Calculations on CuP2Sc [P4/nmm] with r2SCAN yield an optical reflectivity R at 450 nm of 47 %, an optical reflectivity R at 550 nm of 45 %, an optical reflectivity R at 633 nm of 52 % and an optical reflectivity R at 650 nm of 53 %.
Calculations on Pb3V4O3F19 [Cc] with r2SCAN+U yield an E_form of -2.78 eV per atom.
Calculations on Rb3NaOs2O8 [P-3m1] with r2SCAN yield an n-type DOS effective mass of 7.3 m_0, a N_C (300 K) of 5e+20 cm⁻³, an energy distance to the next-lowest conduction band with the same spin orientation of 0.01 eV, a hole effective mass m_p* of 15 m_0, a valence-band density-of-states effective mass of 12 m_0 and a hole effective density of states (Nv) at 300 K of 1e+21 cm⁻³.
With r2SCAN, we obtain for AuCs2F4 [P4/mmm] a distance between the nearest gold and fluorine atoms of 2.09 Å and a distance between the nearest cesium and fluorine atoms of 3.10 Å.